DFT results

Ru$_2$TiTa (Pmma), (100) face, 4.4 Å film by LDA (remark: doubtful: it includes the strain energy of another functional's geometry) -> specific surface energy 2.51 J/m²
ordered Cd$_{0.5}$Zn$_{0.5}$S (P3m1), neutral Zn vacancy, 36-atom cell by r2SCAN (remark: doubtful: the moment doesn't fit the electron count, so bands are partly filled on this k-mesh) -> total spin moment m$_s$ of the cell 1.499 Bohr magnetons, max. atomic spin moment m$_s$ 0.177 Bohr magnetons
SnTiHf$_2$S$_8$ (Cm), two-dimensional crystal, 2 layers by r2SCAN (remark: doubtful) -> IP 6.67 eV
YInSc3N5 (Cm) by PET-MAD-S 1.6 (machine-learned potential) -> ΔH$_f$ -1.70 eV atom⁻¹